an adlayer of C6H6 on Ru(10-15), 1.69 nm² cell by rev-vdW-DF2 -> work function for an areal density of 2.4 adsorbates per nm² 3.66 eV, mean atoms-in-molecules (Bader) net charge per adsorbate at 2.4 per square nanometre -0.48 e
polar orthorhombic (Pca21) HfO2, (111) film at -3% biaxial strain, lowest unconstrained path found for polarization reversal in 32 formula units by r²SCAN+rVV10 -> volume per cation at the transition state 31.98 Å^3, theoretical E_g (at the transition state) 5.01 eV
reaction Mo(N(CH3)2)4(g) + 3 CH3CH2OH(g) → Mo(s) + HN(CH3)2(g) + 3 CH3CHO(g) + 3/2 C2H2(g) + 3 HCN(g) + 17/2 H2(g) by r²SCAN+rVV10//rev-vdW-DF2 (remark: this method missed its lab check, putting depositions too far uphill) -> reaction energy from total electronic energies 13.08 eV, ΔG_rxn (200 °C, each gas at 1 bar) 2.16 eV, ΔG_rxn (300 °C, each gas at 1 bar) 0.36 eV, ΔG_rxn (400 °C, each gas at 1 bar) -1.46 eV
N2⁺ + Cu⁻ ion-pair channel in gas-phase electron–Cu(N2) collisions by B2GP-PLYP-D3(BJ)//ωB97X-D3(BJ) (remark: not checked against measurements) -> 0 K thermochemical threshold energy 14.51 eV